Calculated properties

Formula & System & Method & Remark & Result \\
\hline
reaction Co(acac)* + O* → Co(CH3C(O)CHC(CH2)O)* + OH* on Co(0001) & acac: acetylacetonate & RPBE//rev-vdW-DF2 & this method puts whole depositions too far uphill & reaction energy with each species adsorbed separately 0.14 eV \\
fluorinated (-111)-oriented slab of monoclinic HfO$_{2}$ with 18.3 × 10¹⁴ fluorine atoms per cm² & reaction Hf(NH2)3* + F* + NH3(g) → Hf(NH2)4* + HF(g) at a top Hf atom (originally bonded to already come out onto the surface, 6.3 Å from its site, and has 6 F), in a rebuilt form of the surface, 1.31 nm² cell & RPBE//r²SCAN+rVV10 & not checked against measurements; the surface has many rebuilt forms, and lower ones may exist; the surface is metastable, as it has a lower form & reaction energy for uptake of the ligand 1.06 eV \\
process C$_{2}$F$_{3}$I(g) + e⁻ → CF$_{2}$CI(g) + F⁺(g) + 2e⁻ & parent molecule: trifluoroiodoethylene & CCSD(T)//ωB97X-D3(BJ) & - & thermochemical threshold at 0 K 22.18 eV \\
[Mn(SO$_{4}$)(H$_{2}$O)$_{5}$] in water & octahedral, sextet, ligand bound by 1 sulfuryl O; ligand, in any protonation state: sulfate & ωB97M-V/SMD//B3LYP-D4 with 12 explicit outer waters & - & total IAO charge on the outer water molecules 0.17 e \\